Calculated properties

Fe2NiB2 [Immm, #71]; r²SCAN (remark: doubtful: it includes the strain energy of another functional's geometry); mixing energy relative to Fe3B2 and Ni3B2 in the Immm structure -35.12 meV atom⁻¹
FeNi5B4 [C2/m]; MACE-MPA-0 (machine-learned potential) (remark: doubtful: the cell and its end members may not have kept one structure); mixing energy relative to Fe3B2 and Ni3B2 in the Immm structure 60.12 meV atom⁻¹